r²SCAN run on Rb2TeO3 (rubidium tellurite) (space group C2/m) finished: rubidium 4p occupation number per atom = 6.0, DOS-weighted average of E − E_VBM over occupied Rb 4p states = -9.14 eV, tellurium 5s occupation number per atom = 1.2, DOS-weighted average of E − E_VBM over occupied Te 5s states = -7.82 eV, tellurium 5p occupation number per atom = 2.1, DOS-weighted average of E − E_VBM over occupied Te 5p states = -3.39 eV